{"formula": "atomic Cl on the Si-terminated C49-TiSi2(021) surface", "case": "axes a < c < b, 1.2 Cl atoms/nm², most stable site", "xc": "rev-vdW-DF2", "remark": "the real surface would probably be partly covered by its own adatoms", "vibrational frequency of Cl in the fixed host (lowest of three modes) [cm⁻¹]": 105, "vibrational frequency of Cl in the fixed host (middle of three modes) [cm⁻¹]": 141, "vibrational frequency of Cl in the fixed host (highest of three modes) [cm⁻¹]": 277}